DFT results

Compound & Symmetry & Theory & Mean atomic volume [Å3/atom] \\
\hline
Mg$_{4}$Pd$_{3}$Zn & R$\bar{3}$m & PET-OMat-S (machine-learned potential) & 16.5 \\
Cd$_{4}$HgZnSe$_{6}$ & P3m1 & GGA-PBEsol & 27.2 \\